Calculated properties

gas-phase reaction MgCp(SiH3) → MgCp + SiH3; a collision-limit estimate on ωB97M(2)//PBE0-D3(BJ) (remark: not checked against measurements); log10 of an upper bound on the high-pressure rate constant in s⁻¹ (200 °C) -9.9; log10 of an upper bound on the high-pressure rate constant in s⁻¹ (300 °C) -5.1; log10 of an upper bound on the high-pressure rate constant in s⁻¹ (400 °C) -1.7
gas-phase reaction AlMeCl2(NCMe) → AlMeCl2 + MeCN, NCMe: acetonitrile; a collision-limit estimate on CCSD(T)//PBE0-D3(BJ) (remark: not checked against measurements); log10 of an upper bound on the high-pressure rate constant in s⁻¹ (200 °C) 6.8; log10 of an upper bound on the high-pressure rate constant in s⁻¹ (300 °C) 8.7; log10 of an upper bound on the high-pressure rate constant in s⁻¹ (400 °C) 10.0
gas-phase reaction Ga(SiH3)Cl2 → GaCl2 + SiH3; a collision-limit estimate on PBE0-D3(BJ) (remark: not checked against measurements); log10 of an upper bound on the high-pressure rate constant in s⁻¹ (200 °C) -12.7; log10 of an upper bound on the high-pressure rate constant in s⁻¹ (300 °C) -7.3; log10 of an upper bound on the high-pressure rate constant in s⁻¹ (400 °C) -3.6
gas-phase reaction TiCp(OMe)3 → Ti(OMe)3 + Cp; a collision-limit estimate on CCSD(T)//PBE0-D3(BJ) (remark: not checked against measurements); log10 of an upper bound on the high-pressure rate constant in s⁻¹ (200 °C) -12.7; log10 of an upper bound on the high-pressure rate constant in s⁻¹ (300 °C) -6.8; log10 of an upper bound on the high-pressure rate constant in s⁻¹ (400 °C) -2.7
gas-phase reaction TaCl2 → TaCl + Cl; a collision-limit estimate on CCSD(T)//PBE0-D3(BJ) (remark: not checked against measurements; a ground state's spin is unsure; spin-orbit coupling is treated only roughly; a large T1 diagnostic; the program warned about an electronic state); log10 of an upper bound on the high-pressure rate constant in s⁻¹ (200 °C) -40.6; log10 of an upper bound on the high-pressure rate constant in s⁻¹ (300 °C) -30.7; log10 of an upper bound on the high-pressure rate constant in s⁻¹ (400 °C) -23.7
gas-phase reaction Mg(C5Me5)2 → Mg(C5Me5) + C5Me5; a collision-limit estimate on ωB97M(2)//PBE0-D3(BJ) (remark: not checked against measurements); log10 of an upper bound on the high-pressure rate constant in s⁻¹ (200 °C) -13.8; log10 of an upper bound on the high-pressure rate constant in s⁻¹ (300 °C) -7.8; log10 of an upper bound on the high-pressure rate constant in s⁻¹ (400 °C) -3.5
the gas-phase reaction Cr(CO)5(PH3) → Cr(CO)5 + PH3; a collision-limit estimate on ωB97M-V//PBE0-D3(BJ) (remark: not checked against measurements); log10 of an upper bound on the high-pressure rate constant in s⁻¹ (200 °C) 2.5; log10 of an upper bound on the high-pressure rate constant in s⁻¹ (300 °C) 5.2; log10 of an upper bound on the high-pressure rate constant in s⁻¹ (400 °C) 7.0
the gas-phase reaction [InMe2(OiPr)]2 → 2 InMe2(OiPr); a collision-limit estimate on ωB97M-V//PBE0-D3(BJ) (remark: not checked against measurements); log10 of an upper bound on the high-pressure rate constant in s⁻¹ (200 °C) -2.7; log10 of an upper bound on the high-pressure rate constant in s⁻¹ (300 °C) 1.5
gas-phase reaction Hf(OMe)4 → Hf(OMe)3 + OMe; a collision-limit estimate on PBE0-D3(BJ) (remark: not checked against measurements); log10 of an upper bound on the high-pressure rate constant in s⁻¹ (200 °C) -31.0; log10 of an upper bound on the high-pressure rate constant in s⁻¹ (300 °C) -22.0; log10 of an upper bound on the high-pressure rate constant in s⁻¹ (400 °C) -15.7
the gas-phase reaction YCl2(OMe) → YCl2 + OMe; a collision-limit estimate on ωB97M(2)//PBE0-D3(BJ) (remark: not checked against measurements); log10 of an upper bound on the high-pressure rate constant in s⁻¹ (200 °C) -35.7; log10 of an upper bound on the high-pressure rate constant in s⁻¹ (300 °C) -26.3; log10 of an upper bound on the high-pressure rate constant in s⁻¹ (400 °C) -19.7
gas-phase reaction Ti(NEtMe)(OMe)3 → Ti(OMe)3 + NEtMe; a collision-limit estimate on r2SCAN-D4//PBE0-D3(BJ) (remark: not checked against measurements); log10 of an upper bound on the high-pressure rate constant in s⁻¹ (200 °C) -11.9; log10 of an upper bound on the high-pressure rate constant in s⁻¹ (300 °C) -6.2; log10 of an upper bound on the high-pressure rate constant in s⁻¹ (400 °C) -2.3
gas-phase reaction Cu(acac)(CNMe) → Cu(acac) + CNMe, CNMe: methyl isocyanide, acac: acetylacetonato; a collision-limit estimate on ωB97M-V//PBE0-D3(BJ) (remark: not checked against measurements); log10 of an upper bound on the high-pressure rate constant in s⁻¹ (200 °C) -0.3; log10 of an upper bound on the high-pressure rate constant in s⁻¹ (300 °C) 2.8; log10 of an upper bound on the high-pressure rate constant in s⁻¹ (400 °C) 4.9
gas-phase reaction InH3(py) → InH3 + pyridine, py: pyridine; a collision-limit estimate on ωB97M-V//PBE0-D3(BJ) (remark: not checked against measurements); log10 of an upper bound on the high-pressure rate constant in s⁻¹ (200 °C) 7.9; log10 of an upper bound on the high-pressure rate constant in s⁻¹ (300 °C) 9.4; log10 of an upper bound on the high-pressure rate constant in s⁻¹ (400 °C) 10.5
gas-phase reaction AlMeCl2(PH3) → AlMeCl2 + PH3; a collision-limit estimate on r2SCAN-D4//PBE0-D3(BJ) (remark: not checked against measurements); log10 of an upper bound on the high-pressure rate constant in s⁻¹ (200 °C) 10.5; log10 of an upper bound on the high-pressure rate constant in s⁻¹ (300 °C) 11.7; log10 of an upper bound on the high-pressure rate constant in s⁻¹ (400 °C) 12.5
gas-phase reaction ZnCl(Me-amd) → ZnCl + Me-amd, Me-amd: N,N'-dimethylacetamidinato; a collision-limit estimate on CCSD(T)//PBE0-D3(BJ) (remark: not checked against measurements; the program warned about an electronic state); log10 of an upper bound on the high-pressure rate constant in s⁻¹ (200 °C) -23.9; log10 of an upper bound on the high-pressure rate constant in s⁻¹ (300 °C) -16.4; log10 of an upper bound on the high-pressure rate constant in s⁻¹ (400 °C) -11.1